{"compound": "free-standing slab model of the anatase (I41/amd) TiO2 (101) surface containing 6 cation layers", "system": "2×1 cell, bare, doped with 1 Be for Ti and 1 O vacancy per 39 Å² cell, dopants in the middle layers", "method": "r2SCAN+rVV10", "remark": "not checked against measurements", "average effective coordination number of Be": 3.9, "average Be–ligand distance in the first coordination shell [Å]": 1.668, "average q_Bader(Be) [e]": 1.75, "d_min(Be–V_O) [Å]": 2.45, "bond-vector change averaged over bonds far from the dopants [Å]": 0.03}